Computed values

crystal; symmetry; system; functional; net spin on all the O atoms [electrons]; net spin on all the V atoms [electrons]; net spin on all the Zr atoms [electrons]
monoclinic ZrO2; P21/c; vanadium (V, which isn't a vacancy) on Zr's site, charge 0, spin 1/2, about C1 symmetry; DD-PBE0 on HSE06 geometries; -0.01; 1.00; 0.01